First-principles data

crystal, space group, case, theory, remark, result
a free-standing (111) film of 5 cation layers cut from polar orthorhombic (Pca21) HfO2, -, "polar axis c, with 4 H2O taken up on each face per 45 Å² cell", PBEsol on r2SCAN+rVV10 geometries, not checked against measurements, ΔE_bulk of the parent phase relative to the m-phase (P21/c) 60.0 meV per cation
gaseous GeHI3, -, name: triiodogermane, PBE0-D3(BJ)//ωB97X-D3(BJ), "not checked against measurements; probably a little low, as the bonds to iodine come out too short", electron affinity at the fixed neutral geometry 1.17 eV; vertical detachment energy of the anion 2.87 eV
the (32-51) twin boundary in hcp Hf, -, -, RPBE, the same calculation in r2SCAN missed its lab check, σGB (grain boundary energy) 0.817 J m-2
"dehydrated amorphous SiO2 with 1.4 free OH groups per nm² and strained, exposed Si atoms", -, "reaction aniline → NHPh* + H* (by N-H scission, opening one of the surface's Si-O bonds), 10 Pa gas pressure, 1.45 nm² cell", transition-state theory on HSE06-D3(BJ)//r2SCAN+rVV10, "r2SCAN+rVV10 missed its lab check on sticking probabilities; one patch of a glass that a learned potential made; the product can fall back, so it assumes a further step that takes 1 s; the slab has a lower form", "log₁₀ of the net reaction rate per surface site (s⁻¹) at 150 °C, side reactions ignored 3.8; log₁₀ of the net reaction rate per surface site (s⁻¹) at 250 °C, side reactions ignored 3.2; log₁₀ of the net reaction rate per surface site (s⁻¹) at 350 °C, side reactions ignored 2.4; log₁₀ of the net reaction rate per surface site (s⁻¹) at 450 °C, side reactions ignored 0.3"
a-Al2O3 with a surface OH coverage of 7.2 per nm², -, "reaction O-H* + Hf(OtBu)4 → O-Hf(OtBu)3* + tBuOH (Hf(OtBu)4 = tetrakis(tert-butoxo)hafnium), surface cell area 2.22 nm²", ωB97M-V//r2SCAN+rVV10, "r2SCAN+rVV10 missed its lab check on barriers; an approximate top, which may be no true saddle; one patch of a glass that a learned potential made; other bonds change too; the slab has a lower form", TS energy relative to separated reactants -2.21 eV
"hydroxylated monoclinic ZrO2(-111), with 4.5 bridging OH per nm²", -, "inhibitor layer of acetic acid (bound by AcOH + OH* → C2H3O2* + H2O), 1.33 nm² cell, 0.8 molecules per nm²", r2SCAN+rVV10, -, "fractional surface coverage by the molecules' van der Waals spheres 0.12; maximum opening diameter 9.8 Å; mean thickness of the molecular layer, from the surface to each molecule's top atom 3.3 Å"
diamond cubic silicon, Fd-3m, "nitrogen at a substitutional site (N_{Si}), charge 0, spin 1/2, about C3v symmetry, nucleus: Si with 3 Si at 2.32 Å, with the most spin", DFT-HSE06, the isotropic part lacks core polarization, isotropic ²⁹Si hyperfine parameter A_iso -227 MHz; anisotropic ²⁹Si hyperfine constant b (A∥ = a + 2b) -60.6 MHz
V_O in low-density a-InGaZnO4 (5.53 g/cm³), -, avg. over sites, DFT-HSE06, "a learned potential made the glass; probably too shallow; leaves out levels buried in the valence band, so may be too shallow; some of its traps are shallow in r2SCAN, and may ionise in a larger cell", "occupied Kohn–Sham defect level relative to the CBM, q = 0 -1.37 eV"
germanium, P6_3/mmc, "slip by 1/3[2-1-10] on the (0001) plane, shuffle set", DFT-r2SCAN, -, magnitude of the slip displacement vector 3.997 Å
amorphous In-Ga oxide (In:Ga = 3:1), -, "In atom (bonded to 6 O; 3.04 Å from the defect) at interstitial H (charge +1; as a hydroxyl; nearest metals In at 2.5 Å, In at 2.7 Å, In at 2.7 Å, In at 2.9 Å and In at 3.0 Å)", DFT-r2SCAN, "not checked against measurements; a learned potential made the glass; includes a lasting rearrangement of the glass; without the cell's charged background, about 0.2 eV higher per unit of positive charge; with the core hole its sign may differ", initial-state In 1s core-level binding energy shift relative to the In average in the defect-free film -0.10 eV; initial-state chemical shift of the In 1s XPS binding energy from the same atom's defect-free value -0.18 eV
ruthenium aluminide, Pm-3m, (100) equi-biaxial tensile straining with free Poisson relaxation perpendicular to the plane, DFT-r2SCAN, "run without spin, though a magnetic state lies lower at the highest stress", interatomic distance of the Ru-Ru neighbours stretched most by the load at 0% biaxial strain 2.981 Å; interatomic distance of the Ru-Ru neighbours stretched most by the load at 0.8% biaxial strain 3.005 Å; interatomic distance of the Ru-Ru neighbours stretched most by the load at 2% biaxial strain 3.041 Å; interatomic distance of the Ru-Ru neighbours stretched most by the load at 4% biaxial strain 3.100 Å; interatomic distance of the Ru-Ru neighbours stretched most by the load at 6% biaxial strain 3.160 Å; interatomic distance of the Ru-Ru neighbours stretched most by the load at 8% biaxial strain 3.219 Å
Ru(cyclo[CCH2CH2CHCHCH2CH2CH])(CO)3/Ru(0001), -, -, rev-vdW-DF2, a ligand is bound by another atom than usual, q_Bader(ads) -1.21 e; change in work function due to adsorption of one adsorbate per 1.59 nm² -0.40 eV; harmonic ν_max of the adsorbate 2990 cm^-1
O vacancy occupied by a single H atom in amorphous In-Ga-Zn-O (In:Ga:Zn = 2:1:2), -, "In–H–In bridge in charge state 0, bonds of 1.91 and 1.93 Å, min. H···O separation 2.64 Å", DFT-r2SCAN, a learned potential made the glass, Bader charge on H -0.47 e
a-TiO2 with a surface OH coverage of 4.1 per nm², -, "reaction O-[C6H11]* + MoO2Cl2 → O-MoOCl2(O[C6H11])* at a full inhibitor layer of 3-hexyne (bound by hexyne + H* → C6H11*; 2.7 per nm²), surface cell area 1.46 nm²", HSE06-D3(BJ)//r2SCAN+rVV10, not checked against measurements; an unconfirmed saddle; one patch of a glass that a learned potential made, TS energy relative to separated reactants 0.26 eV; activation energy Ea referenced to the adsorbed state 1.07 eV
gas-phase DEA reaction SiH2(SH) + e⁻ → SiH(SH)⁻ + H, -, -, CCSD(T)//ωB97X-D3(BJ), not checked against measurements, thermodynamic threshold (T = 0 K) 1.46 eV
Cu adatom on Al-terminated θ-CuAl2(211), -, "non-reconstructed surface, lowest-γ termination", PBEsol + transition-state theory with r2SCAN vibrations, the same calculation in r2SCAN missed its lab check on pure metals' adatoms; a lower path may exist; this ideal face wouldn't be stable in equilibrium, log10 of the [-111]-direction defect diffusion coefficient in cm²/s at 300 °C -9.6
t-Hf0.5Zr0.5O2 (space group P42/nmc) co-doped with 3.12% Al and 3.12% Ga on cation sites plus 1.56% compensating V_O per O site, -, "σ = 0, single SQS configuration, Hf15Zr15AlGaO63", DFT-HSE06, "not checked against measurements; the tetragonal cell is distorted, and is tetragonal only on average", theoretical energy band gap (counting any defect levels) 5.79 eV
monoclinic (P21/c) HfO2 with La on 6.25% of the cation sites and Nb on 6.25% of the cation sites, -, "clamped to the polar phase's (001) plane at -2% biaxial strain, in its own lowest orientation, one quasi-random Hf28La2Nb2O64 cell", r2SCAN+rVV10, -, effective number of nearest neighbors of O 3.3; mean bond length of oxygen atoms 2.109 Å
CuAu-ordered GaAlAs2, P-4m2, "Pb on Al's site, an ordered alloy", DD-RSH-CAM, "spin-orbit coupling matters here, and is left out; this method missed its lab check", ε(0/+1) − Ev 1.56 eV; Ec − ε(0/+1) 0.47 eV; ε(−1/0) − Ev 1.85 eV; Ec − ε(−1/0) 0.19 eV
wurtzite AlN doped with 16.7% Y on the cation sites, -, "+3% biaxially strained (0001) film, disorder represented by a single Al40Y8N48 SQS, concerted polarization flip through the flat-layered hexagonal structure", DFT-r2SCAN, the same calculation in r2SCAN+rVV10 missed its lab check; real films switch at far lower fields, "ideal coercive field from the steepest point of the switching energy profile, forward 22.7 MV/cm; Ec,int from the path's maximum slope, backward direction 22.6 MV/cm"
amorphous In-Ga-Zn-O (In:Ga:Zn = 4:2:3), -, "O atom (neighbours In at 2.16 Å (which has 5 O), In at 2.17 Å (4 O), In at 2.25 Å (6 O), In at 2.33 Å (6 O); 2.86 Å from the defect) at an O vacancy (charge +1; the missing O was bonded to 3 In and 1 Zn; nearest metals Zn at 2.0 Å, In at 2.1 Å, In at 2.5 Å, In at 3.0 Å and Zn at 3.6 Å)", HSE06 on r2SCAN geometries, not checked against measurements; a learned potential made the glass; it may ionize in a larger cell; this form is never the stable one in HSE06, contact hyperfine parameter for O-17 -106 MHz; oxygen-17 principal hyperfine parameter A of smallest magnitude -94.0 MHz; principal ¹⁷O hyperfine coupling constant of intermediate magnitude -94.0 MHz; ¹⁷O hyperfine tensor eigenvalue of greatest magnitude -131 MHz
bare TiN(100), -, "reaction Ru(dmbd)(CO)3 → Ru(dmbd)(CO)2* + CO* (Ru(dmbd)(CO)3 = tricarbonyl(2,3-dimethylbutadiene)ruthenium) at a full inhibitor layer of butanal (bound by butanal → C4H7O* + ½ H2; 5.6 per nm²), less one molecule per cell,, 1.78 nm² cell, gas at 10 Pa", transition-state theory on rev-vdW-DF2//r2SCAN+rVV10, "not checked against measurements; a higher saddle may lie on the way; a spectator ligand has slipped on or left its metal; a structure isn't fully relaxed; from a constrained structure, not a true saddle; its electronic state is in doubt; the product can fall back, so it assumes a further step that takes 1 s; with estimated vibrations", "log₁₀ of the net reaction rate per surface site (s⁻¹) at 150 °C, side reactions ignored -34.6; log₁₀ of the net reaction rate per surface site (s⁻¹) at 250 °C, side reactions ignored -31.2; log₁₀ of the net reaction rate per surface site (s⁻¹) at 350 °C, side reactions ignored -28.8"
amorphous SiOₓ with x = 1.75 (modelled as Si40O70), -, "reaction Si-O + HF → Si-F + H-O of one molecule with one Si-O bond, at one 1.63 Å bond picked as typical, with the attacked Si bonded to 3 O and 1 Si, and the leaving O to 2 Si at an angle of 147° to the bond", PBE0-D3(BJ) on r2SCAN+rVV10 geometries, the same calculation in r2SCAN+rVV10 missed its lab check on reaction energies; the glass is a bond-switching model; the attacked bond doesn't fully break, ΔEr with respect to the isolated gas molecule and the empty glass host (exothermic if < 0) 0.72 eV
O* on Mo(110) with 2.7 pre-adsorbed CH2CHCH2* per nm², -, supercell area of 1.12 nm², rev-vdW-DF2, this method missed its lab check on clean surfaces, formation energy referenced to gas-phase H2O and H2 -1.85 eV; ΔΔE_ads vs. clean surface (positive = weaker binding) -0.02 eV